Calculations on ordered Na1.75Li0.25O (Imm2, no. 44) with MACE-MPA-0+D3(BJ) (machine-learned potential) yield a highest phonon frequency at q = 0 for the cell used in the calculation of 468.5 cm-1 and an alloy formation enthalpy from the P42/mnm parent compounds Li2O and Na2O of 21.85 meV atom⁻¹. With r2SCAN, we obtain for K2Mg3GeP4 (C222) a highest phonon frequency at q = 0 for the cell used in the calculation of 383.9 cm-1. With PBEsol, we obtain for Ca4Ga6O13 (I-43m, no. 217) a highest phonon frequency at q = 0 for the cell used in the calculation of 726.3 cm-1. With LDA, we obtain for BaSrPb2O6 (I-42m) a highest phonon frequency at q = 0 for the cell used in the calculation of 619.5 cm-1. Calculations on Ag2O (Cmcm, no. 63) with r2SCAN yield a highest phonon frequency at q = 0 for the cell used in the calculation of 491.6 cm-1. Calculations on H4Hf2SSe3 (Cm, no. 8) with HSE06+D3(BJ) (remark: doubtful: the differences between the cells may be largely numerical noise or rounding) yield a highest phonon frequency at q = 0 for the cell used in the calculation of 4287 cm-1. Calculations on ordered NaMg0.5Zn0.5Sb0.75As0.25 (Fmm2, no. 42) with PET-OMAD-S (machine-learned potential) yield a highest phonon frequency at q = 0 for the cell used in the calculation of 277.7 cm-1. With PBEsol, we obtain for BaCaScTaO6 (F-43m) a highest phonon frequency at q = 0 for the cell used in the calculation of 853.2 cm-1. Calculations on Cd2MgSeTe2 (Imm2, no. 44) with r2SCAN yield a highest phonon frequency at q = 0 for the cell used in the calculation of 265.5 cm-1. Calculations on Ag2CdSnSe2S2 (Pm) with r2SCAN yield a highest phonon frequency at q = 0 for the cell used in the calculation of 290.8 cm-1 and an alloy formation enthalpy from the Pm parent compounds Ag2CdSnS4 and Ag2CdSnSe4 of 11.00 meV atom⁻¹. With HSE06+D3(BJ), we obtain for GaTe3Y (Cmc2_1, no. 36) a highest phonon frequency at q = 0 for the cell used in the calculation of 234.8 cm-1. With r2SCAN, we obtain for AlLaSSe (Pm, no. 6) a highest phonon frequency at q = 0 for the cell used in the calculation of 341.3 cm-1 and an alloy formation enthalpy from the Pm parent compounds LaAlSe2 and LaAlS2 of 29.12 meV atom⁻¹. With HSE06, we obtain for S2TeY2 (Immm, no. 71) a highest phonon frequency at q = 0 for the cell used in the calculation of 317.8 cm-1. Calculations on CdLi2Se4Sn (I-42m, no. 121) with HISS yield a highest phonon frequency at q = 0 for the cell used in the calculation of 350.5 cm-1. Calculations on NiO (R-3m, no. 166) ([11-20] axis strained by -2.25%, remaining dimensions unchanged) with rigid-ion Morse (force field) yield a highest phonon frequency at q = 0 for the cell used in the calculation of 744.3 cm-1, a total energy per atom referenced to zero strain of 5.378 meV atom⁻¹ and a uniaxial stress σ (positive in tension) of -8.541 GPa. With HSE06+D3, we obtain for Si3GeCl8 (Pm) a highest phonon frequency at q = 0 for the cell used in the calculation of 616.6 cm-1 and an alloy formation enthalpy from the Pnma parent compounds SiCl2 and GeCl2 of 1.417 meV atom⁻¹.